a Si dangling bond (backed by three N) near the interface of Si3N4 on the polar faces of Al0.25Ga0.75N, 5.1 Å into the amorphous Si3N4 from interface 2, the N face, (000-1), of Al0.25Ga0.75N against Si3N4, total charge 0, reaction: Si-H + H′2 → Si-H′ + HH′
functional: r2SCAN meta-GGA
remark: one path at one site in one model; the products have a lower arrangement; not checked against measurements
final-state energy relative to the isolated neutral passivated site and gas-phase H2: 2.17 eV

germanium dangling bond with two Ge neighbors and one O neighbor, near the interface between Ge(001) and GeO2, 0.9 Å into the Ge from interface 1, total charge 0, reaction: Ge-H + H′2 → Ge-H′ + HH′
functional: RPBE
remark: one path at one site in one model; an end point may not be fully relaxed; the path dips below its end; not checked against measurements
final-state energy relative to the isolated neutral passivated site and gas-phase H2: 0.51 eV